Computed values

Formula & Space group & System & Method & Remark & Result \\
\hline
TaPd5Be4 & P4/mmm & - & r2SCAN & - & shear modulus 85 GPa; Young's modulus E 222 GPa \\
PrRh2Pb & Pmma & - & r2SCAN & - & volume 21.9 Å³/atom \\
Co7Al3 & C2/m & - & r2SCAN & - & maximum magnetic moment on an individual atom 2.19 μB; saturation magnetic polarisation J_s 1.08 T; magnitude of the spin polarization at the Fermi level 36 %; energy of the lowest non-ferromagnetic order relative to the ferromagnetic state 45 meV per magnetic atom \\
Re2FeSi & Imm2 & - & r2SCAN & - & computed band gap E_g 0.00 eV \\
Ta6CN & P-31c & - & r2SCAN & - & E_f -0.55 eV atom⁻¹ \\
In15MoSe16S8 & Cm & - & r2SCAN+rVV10 & the magnetic order is undecided & maximum magnetic moment on an individual atom 1.70 μB; saturation magnetic polarisation J_s 0.03 T; energy of the lowest non-ferromagnetic order relative to the ferromagnetic state 0.0 meV per magnetic atom \\
KNd2CuS4 & Cmcm & - & HSE06 & 4f levels left out & computed direct gap E_g^dir 1.86 eV \\
Sc3SbSe2 & C2/c & (131) surface & r2SCAN & - & specific surface energy 0.47 J/m² \\
Ag2HgGeTe2S2 & P1 & - & r2SCAN & - & compression modulus 42 GPa \\
CaMg2Pt & Cmcm & - & r2SCAN & - & shear modulus 24 GPa; Young's modulus E 61 GPa \\
Cu6ZnAl3 & P21/m & (10-1) surface, slab: large & the study of adsorption in BEEF-vdW (on RPBE's structures) & - & BEEF-vdW ensemble spread of the S* binding energy 0.16 eV \\
(100)-oriented Au3InSb2 surface & Cmcm & - & RPBE & relaxed again to a volume 8% larger than its try's & DFT-RPBE adsorption energy E_ads of H 0.44 eV; DFT-RPBE adsorption energy E_ads of S 0.11 eV; ΔE_H* − ΔE_S* (RPBE) 0.33 eV \\